We ran r2SCAN+rVV10 on Sr6P2NS (space group No. 14) and found that its Js is 0.041 T and its Fermi-level spin polarization is 91 %.
We ran r2SCAN+rVV10 on Cs6PtCl2 (space group No. 58) and found that its ρλ along the worst axis is 672 ×10⁻¹⁶ Ω m².
When NiMnV2O7 (space group No. 5) is calculated with r2SCAN+U, the second-order elastic constant C46 is -3.0 GPa.
When BaPd2Sb2 (space group P4/nmm) is calculated with r2SCAN, the nearest-neighbour Pd–Sb distance is 2.73 Å and the nearest-neighbour Ba–Pd distance is 3.55 Å.